DFT results

| Formula | Symmetry | System | Theory | Remark | Formation energy [eV per atom] | observed |
|---|---|---|---|---|---|---|
| ordered In0.2Al0.8P0.6As0.4 | Imm2, orthorhombic | - | LDA | doubtful: it includes the strain energy of another functional's geometry | -0.5 | - |
| Al3 B3 N3 P2 Sb1 | P31m, trigonal | - | LDA | doubtful: it includes the strain energy of another functional's geometry | -0.7 | - |
| Ag3 Au1 Bi2 In2 Sn2 | P3m1, trigonal | - | r²SCAN+D3(BJ)-ATM | - | 0.1 | - |
| S4 Sb1 V1 | P2/m, monoclinic | two-dimensional (2D) nanosheet, thickness 1 layer | LDA | doubtful: it includes the strain energy of another functional's geometry | -0.6 | - |
| Ca2ZrSnN4 | P2/m | - | PBEsol | - | -1.1 | - |
| ordered YTe0.125Se0.125S0.75 | Immm, orthorhombic | - | PBEsol | - | -2.0 | - |
| Mg2 O4 Ti1 | P4_122, tetragonal | - | PBEsol | - | -3.0 | Mg2 O4 Ti1 (Fd-3m): formation enthalpy = -2164 kJ/mol (298 K) |
| ordered Cd0.6Zn0.2Hg0.2Se0.2Te0.8 | Pm, monoclinic | - | PBEsol | - | -0.4 | - |
| ZrTiV4N2 | Imma | - | SG4 | - | -0.9 | - |
| Ag1 In1 La1 Sr1 | F-43m, cubic | - | PBEsol | - | -0.3 | - |
| WMo2SnS8 | Pm | - | r²SCAN+D3(BJ) | - | -0.7 | - |
| Ba1 Ge1 Pd1 | P2_13, cubic | - | rev-vdW-DF2 | doubtful: it includes the strain energy of another functional's geometry | -0.8 | - |
| La1 Pt1 Si2 | Cmcm, orthorhombic | - | HSE06 | - | -1.2 | - |
| Au1 Fe1 Pt2 | R-3m, rhombohedral | - | r²SCAN+rVV10 | doubtful: it includes the strain energy of another functional's geometry | -0.1 | - |
| B2 C1 V5 | I4/mcm, tetragonal | - | PBEsol | - | -0.6 | - |
| O3 Pb1 Sn1 | R3c, rhombohedral | - | r2SCAN | - | -1.6 | - |
| Ag4Cd2SnGeS8 | Pm | - | PET-OMAD-S (machine-learned potential) | - | -0.4 | - |
| ordered LaIn0.5Ga0.5 | Fm-3m, cubic | - | rev-vdW-DF2 | doubtful: it includes the strain energy of another functional's geometry | -0.5 | - |
| Hf6 In2 S1 | Fm-3m, cubic | - | PET-OMAD-S+D3(BJ) (machine-learned potential) | - | -0.5 | - |
| ordered BaSn2.75Ge0.25 | Imm2, orthorhombic | - | PBEsol | - | -0.5 | - |
| As1 Cd1 P1 Si1 | I2_12_12_1, orthorhombic | - | r2SCAN | - | -0.2 | - |
| Cr3 Mo5 N8 | P3m1, trigonal | - | PET-OMat-S (machine-learned potential) | - | -0.5 | - |
| ordered Al0.25Ga0.75P0.25As0.5Sb0.25 | P1, triclinic | - | PET-OMat-S (machine-learned potential) | - | -0.3 | - |
| InGa3Se3S | Pm | - | r²SCAN+D4 | doubtful: it includes the strain energy of another functional's geometry | -0.7 | - |